{"compound": "Mg2Cd2HgSe5", "space_group": "P3m1", "system": "-1.5% biaxial strain in the (11-20) plane", "method": "MACE-MPA-0 (machine-learned potential)", "volume [Å³ per atom]": 28.7}